At the r2SCAN with half a core hole level, an O atom (neighbours Ga at 1.81 Å (which has 5 O), Zn at 1.92 Å (4 O), Zn at 1.93 Å (4 O); 3.36 Å from the defect) at an O vacancy (charge 0; the missing O was bonded to 2 In and 1 Ga; nearest metals Ga at 1.2 Å, In at 1.8 Å, In at 2.6 Å, Ga at 3.3 Å and Zn at 3.6 Å) in amorphous InGaZnO4 of low density (5.53 g/cm³) (1 eV broadening, energy scale calibrated to ZnO's measured peak) (remark: not checked against measurements; a learned potential made the glass) shows a peak cross-section of the O K-edge absorption (the only peak) of 1.30 Mb.